{"formula": "LaSc2LuO6", "sg": "P3m1, No. 156", "xc": "r2SCAN meta-GGA", "V/N [Å3/atom]": 12.8}